Simulation summary

Crystal	Space group	Method	Volume [Å^3/atom]
B5N3Sb2	Imm2	DFT (r2SCAN)	11.1